DFT results

compound  space group  system  theory  surface energy [J/m2]
W4Nb  C2/m, no. 12  (110)-oriented surface, d_slab = 8.5 Å  PET-OMat-S (machine-learned potential)  3.35
SiN2  Pa-3  (110) surface, 4.7 Å film  DFT-PBEsol  4.63